{"compound": "rhombohedral Nb2Mo2O11", "space_group": "R-3m", "system": "point defect W_Mo, 1 in 4", "method": "rVV10", "substitution energy E_sub [eV]": -0.6}